Mn3Fe4V6O24 (space group #2) / r2SCAN+U / average volume per atom 13 Å^3/atom